Calculations on MgCo₆Si₆ [P6/mmm] with r²SCAN yield a ΔEf of -0.35 eV/atom.
Calculations on BaSrZr2O6 [I-42m] with HSE06@PBE yield a calculated band gap of 5.38 eV.
With GGA-PBEsol, we obtain for Cd₆S₃Se₂Te [Cm] a ΔEf of -0.54 eV/atom.
Calculations on Ge₆SSe₃Te₂ [C2/m] with PET-OMat-S (machine-learned potential) yield a bulk modulus B0 of 28 GPa.
Calculations on Mg₂CdO₃ [Immm] with GGA-PBEsol yield an electron effective mass m* of 0.26 m_0.
Calculations on PbSi₅C₂Ge₄ [Cm] with PET-OMat-S (machine-learned potential) yield a cell volume per atom of 19.0 Å3/atom.
Calculations on WMo3S8 [P-6m2] with rSCAN yield an electron effective mass m* of 0.57 m_0.
With GGA-PBEsol, we obtain for PtCu₃ [P4/mmm] a density of electronic states g(E) within roughly 0.2 eV on either side of the Fermi level of 0.339 states/eV per atom and a mean carrier speed at the Fermi energy of 8.040 10⁵ m/s.
Calculations on LaRhSi₃ [I4mm] with r²SCAN yield a minimum optical phonon frequency ω_min at the Γ point (imaginary modes negative) of 128.7 cm^-1.
Calculations on CoRuGeSi [P2₁] with GGA-PBE yield a net magnetic moment μ of 0.24 μ_B/atom.
With GGA-PBE, we obtain for Mo₆AlSi [Pm-3] a unit-cell parameter a of 4.934 Å, a density of 8.721 g/cm³ and an average nearest-neighbor distance of 2.525 Å.
With PBE+D3(BJ), we obtain for WS₂ [P6₃/mmc] ((0001) plane strained biaxially by +2.4%) a lattice strain Δd/d0 of the (0001) planes of -0.761 %.
Calculations on a sheet of Hf3S5Se (+0.75% biaxial strain in its plane) with RPBE yield an electron effective mass m* of 0.47 m_0.
With PBE0@PBE, we obtain for In₂GaAlS₆ [P-6m2] (pressure: 1 GPa) a calculated band gap of 2.09 eV.
With PBE+D3(BJ), we obtain for W3MoS8 [P-6m2] a cell volume per atom of 17.4 Å3/atom.
Calculations on Sc2InGaS6 [R3] with GGA-PBE yield a calculated band gap of 0.93 eV.
Calculations on Ge5SiN8 [F-43m] (+3% biaxial strain in the (111) plane) with GGA-PBE yield a cell volume per atom of 10.5 Å3/atom.
Calculations on Ti₂ZrS₃Se₃ [P3m1] (+1.5% uniaxial deformation along [1-100]) with rev-vdW-DF2 yield a strain energy Es of 1.317 meV per atom and a uniaxial stress σ (positive in tension) of 1.440 GPa.
With LDA, we obtain for SiGe [P3m1] an elastic-constant Debye temperature TD of 455.7 K.
Calculations on PbSn₂Se₃ [P-3m1] (-3% uniaxial deformation along [0001]) with GGA-PBEsol yield a unit-cell parameter a of 4.283 Å, a c lattice constant of 10.10 Å, a density of 7.055 g/cm³, an average nearest-neighbor distance of 2.981 Å, a shortest Se nearest-neighbour distance of 2.970 Å and a longest Se–X distance (X = first-shell neighbor) of 3.033 Å.
With GGA-PBE, we obtain for MgHgF₄ [Cmmm] ((100) plane strained biaxially by -0.8%) a unit-cell parameter a of 7.229 Å, a b of 7.213 Å, a c lattice constant of 3.274 Å, a density of 5.854 g/cm³, an average nearest-neighbor distance of 2.061 Å and a shortest Mg nearest-neighbour distance of 1.973 Å.
Calculations on Hg₂TeS [Cm] with LDA yield a ΔEf of -0.19 eV/atom.
With GGA-PBEsol, we obtain for SiGeO₄ [Cmmm] a cell volume per atom of 8.7 Å3/atom.
With GGA-PBEsol, we obtain for scheelite SrWO₄ (pressure: 7.5 GPa) (remark: doubtful) a directionally averaged hole effective mass (harmonic mean) of 2.242 m_0.
With WC, we obtain for a sheet of WMoSe₄ an ionization potential (IP) of 5.26 eV.
With GGA-PBEsol, we obtain for ZnSnN₂ [R3m] (pressure: 10 GPa) a unit-cell parameter a of 3.320 Å, a c lattice constant of 15.99 Å, a density of 6.922 g/cm³, an average nearest-neighbor distance of 1.997 Å and a mean distance d_avg of the 4 nearest atoms from the Sn site of 2.057 Å.
With PET-OMat-S (machine-learned potential), we obtain for Cu2Sb-type MnAlGe [P4/nmm] (-3% uniaxial strain along [001]) a strain energy Es of 9.086 meV per atom and a uniaxial stress σ (positive in tension) of -6.588 GPa.
With SCAN, we obtain for a sheet of HfSe₂ a calculated band gap of 0.97 eV.
Calculations on YRu₂Si₂ [I4/mmm] (pressure: 12 GPa) with PET-OMat-S (machine-learned potential) (remark: without LO-TO splitting) yield a highest optical phonon frequency at Γ of 450 cm^-1.
Calculations on Zr₂Ag [Cmcm] with EAM (force field) (remark: doubtful: it relaxed to a cell whose proportions differ from the given one's by over 8%) yield a ΔE vs. I4/mmm order of -0.324 meV per atom.
Calculations on tetragonal PtS (under biaxial strain of +3% in the (100) plane, other dimensions fixed) with rev-vdW-DF2 yield a minimum optical phonon frequency ω_min at the Γ point (imaginary modes negative) of 98.92 cm^-1.
Experiment gives unstrained MgSiO3 (enstatite, Pbca) a band gap of 8.8 eV (300 K, normal-incidence specular reflectance). Calculations on MgSiO₃ [R3c] (-3% uniaxial deformation along [0001]) with HSE06@PBE yield a calculated smallest direct gap of 7.280 eV.